Simulation summary

crystal, space group, case, theory, remark, result, observed
orthorhombic CaEr2O4, "Pnma, orthorhombic", -, HSE06, 4f levels left out, calculated energy gap 5.4 eV, -
Fe2MnSi, P4/mmm, -, PBE, -, formation energy from the elements -0.3 eV/atom, -
orthorhombic ZrI2Br, "Amm2, orthorhombic", -, HSE06, -, magnetic moment per atom 0.0 μB per atom, -
PbEuZr2O6, Imm2, -, r²SCAN, -, mean atomic volume 14 Å³ per atom, -
tetragonal Li4Mn2(CN2)N2, "I4/mmm, tetragonal", -, r²SCAN, -, formation energy from the elements -0.6 eV/atom, -
CrF2, P42/mmc, -, r2SCAN+U, -, formation energy from the elements -2.6 eV/atom, CrF2 (P21/c): formation enthalpy = -186.3 kcal/mol (298 K)
hexagonal CdTl2C6Se2, "P6_3mc, hexagonal", -, r2SCAN+rVV10, -, mass density 5.93 g/cc; cohesive energy per atom 5.45 eV/atom; total density of states (TDOS) at E_F 0.019 per eV per atom, -
cobalt blue (CoAl2O4), -, -, PBE, -, formation energy from the elements -2.3 eV/atom, "formation enthalpy = -1946.8 kJ/mol (cubic, 298 K)"
orthorhombic SiOS, "P2_12_12_1, orthorhombic", -, r²SCAN, -, formation energy from the elements -1.8 eV/atom, -
NbFe4Al8, I4/mmm, -, r²SCAN, -, formation energy from the elements -0.3 eV/atom, -
Ga7Sb5Te3, R3m, -, r²SCAN, -, magnetic moment per atom 0.0 μB per atom, -
inverse spinel Mn2FeO4, "Imma, orthorhombic", -, PBE+U, -, largest atom-resolved magnetic moment 3.96 μB; spontaneous magnetization 0.00 T; energy by which FM order is favored over the best competing order -100 meV per magnetic atom, Mn2FeO4 (spinel): saturation moment per atom = 0.221 μB
tetragonal Rb2VCl4, "I4/mmm, tetragonal", -, r2SCAN+rVV10, -, mass density 3.11 g/cc; decomposition energy (negative if stable) 16 meV atom⁻¹; cohesive energy per atom 3.79 eV/atom, -
orthorhombic MnCrVO4, "Imma, orthorhombic", -, r2SCAN+U, the magnetic order is undecided, largest atom-resolved magnetic moment 4.02 μB; spontaneous magnetization 0.15 T; energy by which FM order is favored over the best competing order -27 meV per magnetic atom, -
orthorhombic CsRbTe, "Pnma, orthorhombic", -, HSE06, -, calculated energy gap 2.7 eV, -
hexagonal GdNiSi, "P-6m2, hexagonal", -, PBE, -, mean atomic volume 19 Å³ per atom, -
hexagonal RhSe, "P6_3/mmc, hexagonal", -, r²SCAN, -, magnetic moment per atom 0.0 μB per atom, -
orthorhombic Cs2VS3, "Cmcm, orthorhombic", -, r2SCAN+rVV10, -, spin polarisation of the current along its most favourable direction 0.0 %; largest altermagnetic band splitting 0.00 eV; mean altermagnetic spin-splitting energy ⟨ΔE⟩ 0.000 eV, -
tetragonal Ni2PdO4, "P4/mmm, tetragonal", -, r2SCAN+U, -, mass density 6.67 g/cc; total density of states (TDOS) at E_F 0.53 per eV per atom, -
orthorhombic TiAu2, "Immm, orthorhombic", -, r²SCAN, -, magnetic moment per atom 0.0 μB per atom, -
tetragonal GaSBr, "P4_2, tetragonal", -, PBE, -, magnetic moment per atom 0.0 μB per atom, -
rhombohedral thallium(III) oxychloride (TlOCl), "R-3m, rhombohedral", -, r²SCAN, -, mean atomic volume 20 Å³ per atom, -
monoclinic NaBa2Cd2Bi4, "C2/m, monoclinic", no spin, r²SCAN, -, formation energy from the elements -0.7 eV/atom, -
tetragonal ScPd4AuGe, "P4/mmm, tetragonal", -, r²SCAN, -, mean atomic volume 16 Å³ per atom, -
monoclinic LiNi2FeO4, "P2/c, monoclinic", -, r2SCAN+U, -, mass density 5.60 g/cc; decomposition energy (negative if stable) 5 meV atom⁻¹, -
monoclinic Cs2KGdCl6, "P2_1/c, monoclinic", -, PBE, -, mean atomic volume 37 Å³ per atom, -
NaCl-type scandium monosulphide, -, -, r2SCAN+rVV10, -, mass density 3.65 g/cc; cohesive energy per atom 5.80 eV/atom; total density of states (TDOS) at E_F 0.503 per eV per atom, density = 3.66 g/cm³ (x-ray)
trigonal GdAl2Ge2, "P-3m1, trigonal", -, PBE, -, magnetic moment per atom 1.4 μB per atom, -
μ-Ta7Co6, -, -, r²SCAN, -, mass density 14.73 g/cc; decomposition energy (negative if stable) 52 meV atom⁻¹; cohesive energy per atom 6.61 eV/atom, -
rhombohedral Ti3MnOs3Ir, "R-3m, rhombohedral", -, r²SCAN, -, bulk modulus B 253 GPa, -
triclinic Cs2Li2Al3Cl13, "P1, triclinic", -, HSE06, -, calculated energy gap 6.5 eV, -
Ta5C2PCl, P-3m1, -, r2SCAN+rVV10, -, formation energy from the elements -0.8 eV/atom, -